Compound  Method  Remark  Adsorption energy from the free atom, once it has entered or rearranged the surface [eV]
single rhodium adatom at the B-type step edge, with its triangular microfacet, on palladium (111)  DFT (PBEsol)  the same calculation in r2SCAN+rVV10 missed its lab check on metal adatoms; the program warned about an electronic state; one such structure, met by chance  -5.689